Computed values

PBEsol+DMFT predicts that cubic Fe1 Ir3 in Pm-3m, no. 221 has a largest long-lived d-shell local moment in the paramagnetic state of 0.782 Bohr magnetons and a largest instantaneous d-shell moment m<sub>inst</sub> of 2.012 Bohr magnetons. PBEsol+DMFT predicts that MnCu2Ga in Fm-3m has a largest long-lived d-shell local moment in the paramagnetic state of 3.353 Bohr magnetons and a largest instantaneous d-shell moment m<sub>inst</sub> of 3.522 Bohr magnetons. PBEsol+DMFT predicts that tetragonal Co1 Fe1 Ni2 Pt4 in I4/mmm, no. 139 has a largest long-lived d-shell local moment in the paramagnetic state of 2.706 Bohr magnetons and a largest instantaneous d-shell moment m<sub>inst</sub> of 2.912 Bohr magnetons. PBEsol+DMFT gives Fe substituting for vanadium (8-fold site) in hexagonal pentavanadium trisilicide (1 out of 20) a largest long-lived d-shell local moment in the paramagnetic state of 0.525 Bohr magnetons and a largest instantaneous d-shell moment m<sub>inst</sub> of 1.974 Bohr magnetons. PBEsol+DMFT predicts that Sc substituting for La in low-temperature orthorhombic La<sub>2</sub>NiO<sub>4</sub> (Sc doping level: 25%) has a largest long-lived d-shell local moment in the paramagnetic state of 1.845 Bohr magnetons and a largest instantaneous d-shell moment m<sub>inst</sub> of 1.895 Bohr magnetons. PBEsol+DMFT predicts that a neutral missing F atom in trigonal F6 Mn2 Sn1 in P-31m, no. 162 (27-atom simulation cell) has a largest long-lived d-shell local moment in the paramagnetic state of 4.916 Bohr magnetons and a largest instantaneous d-shell moment m<sub>inst</sub> of 4.925 Bohr magnetons. PBEsol+DMFT predicts that tetragonal Au5 Co1 in P4/mmm, no. 123 has a largest long-lived d-shell local moment in the paramagnetic state of 1.785 Bohr magnetons and a largest instantaneous d-shell moment m<sub>inst</sub> of 1.939 Bohr magnetons. PBEsol+DMFT gives Co substituting for W in orthorhombic Ba2 O5 W1 in Pnma, no. 62 (1 out of 4) a largest long-lived d-shell local moment in the paramagnetic state of 2.529 Bohr magnetons and a largest instantaneous d-shell moment m<sub>inst</sub> of 2.842 Bohr magnetons. PBEsol+DMFT gives monoclinic Ag1 Cr1 S4 Ti1 in P2/m, no. 10 a largest long-lived d-shell local moment in the paramagnetic state of 3.045 Bohr magnetons and a largest instantaneous d-shell moment m<sub>inst</sub> of 3.281 Bohr magnetons. PBEsol+DMFT gives the (001) facet of tetragonal Ca1 Co4 Sn6 in I-42m, no. 121 (film thickness 9.3 Å) a largest long-lived d-shell local moment in the paramagnetic state of 0.366 Bohr magnetons, a largest instantaneous d-shell moment m<sub>inst</sub> of 1.432 Bohr magnetons and a quasiparticle mass enhancement 1/Z of 1.471. PBEsol+DMFT gives a neutral Cu vacancy in CuF3 in P6322 (24-atom cell) a largest long-lived d-shell local moment in the paramagnetic state of 1.769 Bohr magnetons and a largest instantaneous d-shell moment m<sub>inst</sub> of 1.831 Bohr magnetons. PBEsol+DMFT gives tetragonal La1 Ni1 O4 Sr1 in I4mm, no. 107 a largest long-lived d-shell local moment in the paramagnetic state of 0.599 Bohr magnetons and a largest instantaneous d-shell moment m<sub>inst</sub> of 1.365 Bohr magnetons. PBEsol+DMFT gives the (001) facet of orthorhombic C3 Fe1 La3 in Cmcm, no. 63 (film thickness 10.9 Å) a largest long-lived d-shell local moment in the paramagnetic state of 0.551 Bohr magnetons, a largest instantaneous d-shell moment m<sub>inst</sub> of 1.786 Bohr magnetons and a quasiparticle mass enhancement 1/Z of 1.238. PBEsol+DMFT gives trigonal Co8 In1 Zr3 in P3m1, no. 156 a largest long-lived d-shell local moment in the paramagnetic state of 0.340 Bohr magnetons and a largest instantaneous d-shell moment m<sub>inst</sub> of 1.489 Bohr magnetons. PBEsol+DMFT gives the (100) surface of Y2ZrCo2 in Immm (3.8 Å film) a largest long-lived d-shell local moment in the paramagnetic state of 0.087 Bohr magnetons, a largest instantaneous d-shell moment m<sub>inst</sub> of 1.440 Bohr magnetons and a quasiparticle mass enhancement 1/Z of 1.099. PBEsol+DMFT predicts that tetragonal Ba2 Ge3 Ni1 Pt4 in P-4m2, no. 115 has a largest long-lived d-shell local moment in the paramagnetic state of 0.448 Bohr magnetons and a largest instantaneous d-shell moment m<sub>inst</sub> of 1.020 Bohr magnetons.